{"compound": "MgLa2Si2", "space_group": "P4/mbm", "system": "neutral Mg vacancy, 30-atom cell, from the pure elements", "method": "OFR2", "remark": "doubtful: it includes the strain energy of another functional's geometry", "formation energy [eV]": 1.7}